Computed values

tetragonal FePt3 (I4/mmm), +1.5% biaxial strain in the (001) plane, other dimensions held by PET-OMat-S (machine-learned potential) → energy relative to the unstrained cell 9.037 meV/atom, mean in-plane stress, positive in tension 6.397 GPa